First-principles data

rev-vdW-DF2 predicts that an ordered monolayer of the alcohol C8H18O (R-OH → RO* + ½ H2, R = octyl) on bare RuAl(110) surface (molecular coverage 3.19 nm⁻², 2 per periodic cell) (remark: not checked against measurements; r2SCAN+rVV10's magnetism here may be an artefact) has a ΔE_rxn per molecule (vs uncoated surface + gas, negative if favourable) of -1.63 eV, a monolayer formation energy per unit area from the uncoated surface and the gas (negative if favourable) of -5.2 eV/nm² and a work function Φ of the uncoated substrate of 4.96 eV.
rev-vdW-DF2 gives an ordered monolayer of the amine C12H27N (R-NH2 → RNH2*, R = dodecyl) on uncoated wurtzite-phase ZnO (10-10) (molecular coverage 4.47 nm⁻², 3 per periodic cell) (remark: not checked against measurements) a ΔE_rxn per molecule (vs uncoated surface + gas, negative if favourable) of -2.18 eV and a monolayer formation energy per unit area from the uncoated surface and the gas (negative if favourable) of -9.8 eV/nm².
optB88-vdW on rev-vdW-DF2 geometries gives an ordered monolayer of the carboxylic acid C8H8O2 (R-COOH → RCOO* + H*, R = benzyl, H* on a surface anion) on TiO2 (anatase, (101) surface, no adsorbates) (molecular coverage 3.45 nm⁻², 2 per periodic cell) (remark: not checked against measurements) a ΔE_rxn per molecule (vs uncoated surface + gas, negative if favourable) of -2.01 eV.
rev-vdW-DF2 gives an ordered monolayer of the amine C4H11N (R-NH2 → RNH2*, R = butyl) on bare Pt(111) (3.75 molecules per nm², 1 per cell) (remark: not checked against measurements) a ΔE_rxn per molecule (vs uncoated surface + gas, negative if favourable) of -1.38 eV, a monolayer formation energy per unit area from the uncoated surface and the gas (negative if favourable) of -5.2 eV/nm² and a work function Φ of the uncoated substrate of 5.99 eV.
optB88-vdW on rev-vdW-DF2 geometries gives an ordered monolayer of the sulfonic acid C8H18O3S (R-SO3H → RSO3* + H*, R = octyl, H* on a surface anion) on bare MgO(100) surface (molecular coverage 3.25 nm⁻², 2 per periodic cell) (remark: not checked against measurements) a ΔE_rxn per molecule (vs uncoated surface + gas, negative if favourable) of -3.03 eV.
r2SCAN+rVV10 on rev-vdW-DF2 geometries gives an ordered monolayer of the sulfonic acid C4H10O3S (R-SO3H → RSO3* + H*, R = butyl, H* on a surface anion) on bare AlN(10-10) (4.32 molecules per nm², 2 per cell) (remark: not checked against measurements) a ΔE_rxn per molecule (vs uncoated surface + gas, negative if favourable) of -4.90 eV.
rev-vdW-DF2 predicts that an ordered monolayer of the thiol C12H10S (R-SH → RS* + ½ H2, R = biphenyl-4-yl) on bare Co(0001) (4.76 molecules per nm², 2 per cell) (remark: not checked against measurements) has a ΔE_rxn per molecule (vs uncoated surface + gas, negative if favourable) of -2.32 eV, a monolayer formation energy per unit area from the uncoated surface and the gas (negative if favourable) of -11.1 eV/nm² and a work function Φ of the uncoated substrate of 5.23 eV.
r2SCAN+rVV10 on rev-vdW-DF2 geometries gives an ordered monolayer of the phosphonic acid C8H19O3P (R-PO(OH)2 → RPO3H* + ½ H2, R = octyl) on bare NiAl(110) surface (molecular coverage 3.46 nm⁻², 2 per periodic cell) (remark: not checked against measurements) a ΔE_rxn per molecule (vs uncoated surface + gas, negative if favourable) of -2.87 eV and a work function Φ of the uncoated substrate of 4.87 eV.
BEEF-vdW on rev-vdW-DF2 geometries predicts that an ordered monolayer of the alcohol C12H26O (R-OH → RO* + ½ H2, R = dodecyl) on clean Ag(111) (molecular coverage 5.56 nm⁻², 2 per periodic cell) (remark: not checked against measurements) has a ΔE_rxn per molecule (vs uncoated surface + gas, negative if favourable) of 0.03 eV and a work function Φ of the uncoated substrate of 4.65 eV.
r2SCAN+rVV10 on rev-vdW-DF2 geometries predicts that an ordered monolayer of the silanetriol C4H12O3Si (O-H* + R-Si(OH)3 → O-Si(OH)2R* + H2O, R = butyl) on hydroxylated α-Al2O3(1-102) with terminal and bridging OH densities of 4.1 and 4.1 nm⁻² respectively (molecular coverage 4.11 nm⁻², 1 per periodic cell) (remark: not checked against measurements; the silanes aren't cross-linked) has a ΔE_rxn per molecule (vs uncoated surface + gas, negative if favourable) of -2.28 eV.
r2SCAN+rVV10 on rev-vdW-DF2 geometries gives an ordered monolayer of the phosphonic acid C6H6F9O3P (R-PO(OH)2 → RPO3H* + ½ H2, R = 1H,1H,2H,2H-perfluorohexyl) on clean Al(111) (molecular coverage 2.42 nm⁻², 1 per periodic cell) (remark: not checked against measurements; a thicker slab binds a little more weakly) a ΔE_rxn per molecule (vs uncoated surface + gas, negative if favourable) of -2.88 eV.
r2SCAN+rVV10 on rev-vdW-DF2 geometries predicts that an ordered monolayer of the sulfonic acid C4H10O3S (R-SO3H → RSO3* + ½ H2, R = butyl) on clean Au(111) (molecular coverage 3.43 nm⁻², 1 per periodic cell) (remark: not checked against measurements; without the herringbone reconstruction) has a ΔE_rxn per molecule (vs uncoated surface + gas, negative if favourable) of -0.44 eV and a work function Φ of the uncoated substrate of 5.26 eV.
rev-vdW-DF2 predicts that an ordered monolayer of the thiol C10H5F17S (R-SH → RS* + H*, R = 1H,1H,2H,2H-perfluorodecyl, H* on a surface anion) on bare rutile GeO2(110) (molecular coverage 2.24 nm⁻², 2 per periodic cell) (remark: not checked against measurements; sensitive to the slab's thickness) has a ΔE_rxn per molecule (vs uncoated surface + gas, negative if favourable) of -2.16 eV and a monolayer formation energy per unit area from the uncoated surface and the gas (negative if favourable) of -4.8 eV/nm².
optB88-vdW on rev-vdW-DF2 geometries predicts that an ordered monolayer of the thiol C18H38S (R-SH → RS* + ½ H2, R = octadecyl) on bare Ti(0001) (4.49 molecules per nm², 1 per cell) (remark: not checked against measurements; r2SCAN+rVV10's magnetism here may be an artefact; without spin, though the layer may be magnetic) has a ΔE_rxn per molecule (vs uncoated surface + gas, negative if favourable) of -4.82 eV.
rev-vdW-DF2 predicts that an ordered monolayer of the phosphonic acid C12H11O3P (R-PO(OH)2 → RPO3H* + ½ H2, R = biphenyl-4-yl) on clean Ir(111) (molecular coverage 3.93 nm⁻², 2 per periodic cell) (remark: not checked against measurements; a thicker slab probably binds a little more strongly) has a ΔE_rxn per molecule (vs uncoated surface + gas, negative if favourable) of -2.09 eV and a monolayer formation energy per unit area from the uncoated surface and the gas (negative if favourable) of -8.2 eV/nm².
r2SCAN+rVV10 on rev-vdW-DF2 geometries predicts that an ordered monolayer of the amine C8H19N (R-NH2 → RNH2*, R = octyl) on bare GaN(10-10) surface (molecular coverage 4.06 nm⁻², 2 per periodic cell) (remark: not checked against measurements; protons moved, so the layer isn't quite the equation's product) has a ΔE_rxn per molecule (vs uncoated surface + gas, negative if favourable) of -2.66 eV.
r2SCAN+rVV10 on rev-vdW-DF2 geometries predicts that an ordered monolayer of the carboxylic acid C13H10O2 (R-COOH → RCOO* + ½ H2, R = biphenyl-4-yl) on clean Cu(100) (molecular coverage 5.26 nm⁻², 2 per periodic cell) (remark: not checked against measurements) has a ΔE_rxn per molecule (vs uncoated surface + gas, negative if favourable) of -1.85 eV and a work function Φ of the uncoated substrate of 4.66 eV.
rev-vdW-DF2 predicts that an ordered monolayer of the carboxylic acid C13H10O2 (R-COOH → RCOO* + H*, R = biphenyl-4-yl, H* on a surface anion) on bare rutile SnO2(110) (molecular coverage 4.66 nm⁻², 2 per periodic cell) (remark: not checked against measurements; sensitive to the slab's thickness; not every molecule is bonded to the surface; protons moved, so the layer isn't quite the equation's product) has a ΔE_rxn per molecule (vs uncoated surface + gas, negative if favourable) of -2.51 eV and a monolayer formation energy per unit area from the uncoated surface and the gas (negative if favourable) of -11.7 eV/nm².
optB88-vdW on rev-vdW-DF2 geometries gives an ordered monolayer of C6H6O (R-OH → RO* + H*, R = phenyl, H* on a surface anion) on bare RuO2(110) surface (molecular coverage 5.1 nm⁻², 2 per periodic cell) (remark: not checked against measurements; r2SCAN+rVV10's magnetism here may be an artefact; without spin, though the layer may be magnetic) a ΔE_rxn per molecule (vs uncoated surface + gas, negative if favourable) of -1.95 eV.
r2SCAN+rVV10 on rev-vdW-DF2 geometries gives an ordered monolayer of the phosphonic acid C12H27O3P (R-PO(OH)2 → RPO3H* + ½ H2, R = dodecyl) on clean Ni(111) (molecular coverage 3.21 nm⁻², 1 per periodic cell) (remark: not checked against measurements) a ΔE_rxn per molecule (vs uncoated surface + gas, negative if favourable) of -2.75 eV and a work function Φ of the uncoated substrate of 5.01 eV.
rev-vdW-DF2 predicts that an ordered monolayer of the alkyne C10H18 (R-C≡CH → RCC* + ½ H2, R = octyl) on clean Rh(111) (molecular coverage 5.36 nm⁻², 1 per periodic cell) (remark: not checked against measurements) has a ΔE_rxn per molecule (vs uncoated surface + gas, negative if favourable) of -2.56 eV, a monolayer formation energy per unit area from the uncoated surface and the gas (negative if favourable) of -13.7 eV/nm² and a work function Φ of the uncoated substrate of 5.46 eV.
BEEF-vdW on rev-vdW-DF2 geometries gives an ordered monolayer of the thiol C6H6S (R-SH → RS* + ½ H2, R = phenyl) on bare Pd(111) (5.09 molecules per nm², 2 per cell) (remark: not checked against measurements; r2SCAN+rVV10's magnetism here may be an artefact) a ΔE_rxn per molecule (vs uncoated surface + gas, negative if favourable) of -0.90 eV and a work function Φ of the uncoated substrate of 5.48 eV.
r2SCAN+rVV10 on rev-vdW-DF2 geometries predicts that an ordered monolayer of C6H6O (R-OH → RO* + H*, R = phenyl, H* on a surface anion) on bare tetragonal SrTiO3(001), SrO-ended (4.95 molecules per nm², 3 per cell) (remark: not checked against measurements) has a ΔE_rxn per molecule (vs uncoated surface + gas, negative if favourable) of -1.79 eV.
BEEF-vdW on rev-vdW-DF2 geometries predicts that an ordered monolayer of the aminosilane C15H36N2Si (O-H* + R-SiMe2(NMe2) → O-SiMe2R* + HNMe2, R = 11-aminoundecyl) on α-quartz SiO2(0001) with a surface concentration of geminal silanols of 9.7 × 10¹⁴ cm⁻² (molecular coverage 1.95 nm⁻², 2 per periodic cell) (remark: not checked against measurements) has a ΔE_rxn per molecule (vs uncoated surface + gas, negative if favourable) of -1.23 eV.